Simulation summary

When NbAs$_{2}$ (20$\bar{1}$) (C2/m) on a Ru (10$\bar{1}$0) (P6$_{3}$/mmc) substrate is calculated with r²SCAN+rVV10, the work of separation is 3.91 J/m², the shortest interfacial contact distance is 2.37 angstrom and the interfacial contact potential is 0.26 eV.